First-principles data

Calculations on Cu<sub>2</sub>HgCdS<sub>4</sub> in No. 156 with PET-OMat-S (machine-learned potential) yield a lowest optical phonon frequency at Γ (imaginary shown as negative) of 25.58 cm⁻¹.

With SevenNet-l3i5 (machine-learned potential), we obtain for a sheet of MoS2 (+1.6% biaxial strain in its plane) a lowest optical phonon frequency at Γ (imaginary shown as negative) of 242.5 cm⁻¹.

Calculations on InBPSb in No. 160 with r²SCAN yield a lowest optical phonon frequency at Γ (imaginary shown as negative) of 68.61 cm⁻¹.

With MACE-MPA-0 (machine-learned potential), we obtain for NiP in P63/mmc (on the lattice of NiAs) a lowest optical phonon frequency at Γ (imaginary shown as negative) of -54.11 cm⁻¹.